Simulation summary

r2SCANh predicts that a neutral O vacancy (next to 2 Ta) in Ba3NiTa2O9 (P-3m1) (30-atom cell) has a theoretical max. energy gap near EF of 2.578 eV, a theoretical HOMO-LUMO energy gap ΔEHL of 0.567 eV, a net spin magnetisation per cell of 3.993 Bohr magnetons and a maximum site-projected spin moment of 1.705 Bohr magnetons. GGA-PBEsol gives L12 FePd3 (111) (t_film = 8.8 Å) an E_vac − EF of 5.11 eV. GGA-PBE predicts that a neutral Al vacancy in jadeite (NaAlSi2O6) (C2/c) (40-atom cell) has a mean outward relaxation of the nearest neighbours around the defect of 0.211 Å and a displacement d_max of the most displaced host atom of 0.303 Å. As measured, Ti (phase not stated) has a mean surface energy of 1.7 J/m² (high temperature, printed temperature unit doubtful). MEAM (force field) gives fcc Ti (001) (t_film = 6.2 Å) an E_surf of 2.19 J/m².